Simulation summary

crystal	symmetry	functional	result
BaSr2Cd4	Immm	r2SCAN meta-GGA	electric field gradient (EFG) Vzz at barium nuclei -1.30 ×10²¹ V/m²; EFG asymmetry parameter η at the Ba site 0.62; unsigned quadrupole coupling constant (QCC) of Ba 7.40 MHz; highest-frequency Ba NQR line 3.93 MHz; electric field gradient (EFG) Vzz at strontium nuclei 0.51 ×10²¹ V/m²; EFG asymmetry parameter η at the Sr site 0.40
CaBeAsF	P4/nmm	HSE06 hybrid DFT	theoretical band gap 1.81 eV
EuRhSi3	I4mm	r2SCAN meta-GGA	n(Eu 5d) per atom summed over filled states 2.0; europium 5d band centre (filled states only, Fermi level at zero) -3.58 eV; n(Eu 4f) per atom summed over filled states 6.7; europium 4f band centre (filled states only, Fermi level at zero) -0.40 eV; n(Rh 4d) per atom summed over filled states 8.4; rhodium 4d band centre (filled states only, Fermi level at zero) -3.43 eV
Ni2CrTe3	P21/m	r2SCAN+rVV10	DOS at the Fermi level 0.42 per eV per atom